Simulation summary

Compound & Case & Theory & Remark & Result \\
\hline
acac loss from adsorbed Ir(acac)(CO)2, giving Ir(CO)2* and acac*, over Ir(211) at a precoverage of 6.6 CH3 per nm² & 1.82 nm² cell, acac: acetylacetonate & rev-vdW-DF2 & this method missed its lab check on clean surfaces' barriers & activation energy (Ea) relative to the adsorbed reactant state 0.22 eV; apparent activation barrier, referenced to the gas-phase reactant -1.26 eV; change in apparent activation energy relative to the clean surface, both measured from the gas phase 3.04 eV \\
reaction Ni(CH2CHCH2)(Cp)* → Ni(CH2CHCH2)* + (Cp)* on Si-terminated NiSi2(111) precovered with 5.2 H per nm² & A = 1.15 nm² & r2SCAN+rVV10//rev-vdW-DF2 & the same calculation in rev-vdW-DF2 missed its lab check on clean surfaces' barriers; DFT didn't follow the whole path & activation energy (Ea) relative to the adsorbed reactant state 0.69 eV; apparent activation barrier, referenced to the gas-phase reactant -1.07 eV \\
loss of one H atom from adsorbed CH3C(CH)O to the surface, forming CH3C(C)O* and H*, on Al-terminated RuAl(100) & - & r2SCAN+rVV10//rev-vdW-DF2 & the same calculation in rev-vdW-DF2 missed its lab check & activation energy (Ea) relative to the adsorbed reactant state 1.50 eV \\
reaction Co(iPr-dad)2* → Co(CH3CH(CH3)NCHCNCH(CH3)CH3)(iPr-dad)* + H* on Co/Si-terminated CoSi(100) precovered with 5.1 Cl per nm² & 1.56 nm² cell, iPr-dad: 1,4-diisopropyl-1,4-diazabutadiene & optB88-vdW//rev-vdW-DF2 & the same calculation in rev-vdW-DF2 missed its lab check on clean surfaces' barriers; the barrier may be far too high, as the path may not begin at the reactant's lowest pose & activation energy (Ea) relative to the adsorbed reactant state 0.81 eV \\
reaction Ni(cyclo[C(CHCH3)CHCHCHCH])* → Ni* + cyclo[C(CHCH3)CHCHCHCH]* on Ni/Si-terminated NiSi(010) (axes b < a < c) & - & RPBE//rev-vdW-DF2 & a bond is so stretched that an adsorbate may be little more than its pieces; the barrier may be far too high, as the path may not begin at the reactant's lowest pose; the path may not begin at the reactant's pose & activation energy (Ea) relative to the adsorbed reactant state 0.84 eV \\
reaction HI* → H* + I* on Mo(110) precovered with 1.1 PhMe per nm² & A = 1.75 nm² & optB88-vdW//rev-vdW-DF2 & the same calculation in rev-vdW-DF2 missed its lab check on clean surfaces' barriers & activation energy (Ea) relative to the adsorbed reactant state 0.05 eV; reverse activation energy relative to the separately adsorbed products 2.59 eV \\
the reaction SiH3CH3* → CH3* + SiH3* on Si-terminated tetragonal MoSi2(112) precovered with 2.4 (CH3)3CN per nm² & 1.65 nm² cell & r2SCAN+rVV10//rev-vdW-DF2 & the same calculation in rev-vdW-DF2 missed its lab check on clean surfaces' barriers; a structure isn't fully relaxed; the barrier may be too low, as DFT didn't follow the whole path & activation energy (Ea) relative to the adsorbed reactant state 1.85 eV; reverse activation energy relative to the separately adsorbed products 2.46 eV; apparent activation barrier, referenced to the gas-phase reactant 1.56 eV \\
the reaction CH3CNCH* → CH2CNCH* + H* on Co/Si-terminated CoSi2(110) & - & rev-vdW-DF2 & this method missed its lab check & activation energy (Ea) relative to the adsorbed reactant state 0.63 eV \\
bond scission in MoOBr* yielding MoBr* + O* on Si-terminated Mo3Si(110) after adsorption of an additional 17.7 Si atoms nm⁻² & A = 1.35 nm² & RPBE//rev-vdW-DF2 & the surface itself rearranges; the saddle has no imaginary mode on a rigid slab; the search may have missed a lower arrangement of the layer & activation energy (Ea) relative to the adsorbed reactant state 0.66 eV \\
reaction AlBrCl2* → AlBrCl* + Cl* on Al-terminated D023-ZrAl3(110) & - & rev-vdW-DF2 & this method missed its lab check & activation energy (Ea) relative to the adsorbed reactant state 0.11 eV; apparent activation barrier, referenced to the gas-phase reactant -2.16 eV \\
the reaction Ru(EtCp)(dmpd)* → Ru(cyclo[C(CH2CH3)CCHCHCH])(dmpd)* + H* on Ru(10-15) precovered with 11.8 H per nm² & 1.69 nm² cell, dmpd: 2,4-dimethylpentadienyl & optB88-vdW//rev-vdW-DF2 & the same calculation in rev-vdW-DF2 missed its lab check on clean surfaces' barriers; the barrier may be far too high, as the path may not begin at the reactant's lowest pose & activation energy (Ea) relative to the adsorbed reactant state 1.27 eV; apparent activation barrier, referenced to the gas-phase reactant -1.49 eV \\
the reaction SiH3N(CH3)2* → SiH2N(CH3)2* + H* on Ni-terminated δ-Ni2Si(100) (axes b < a < c) precovered with 2.9 PF3 per nm² & 1.05 nm² cell & rev-vdW-DF2 & this method missed its lab check on clean surfaces' barriers; the layer rearranges into a higher form than its reference, and a lower one may exist; an adsorbed state may be short-lived; it may split as it lands & activation energy (Ea) relative to the adsorbed reactant state 0.13 eV \\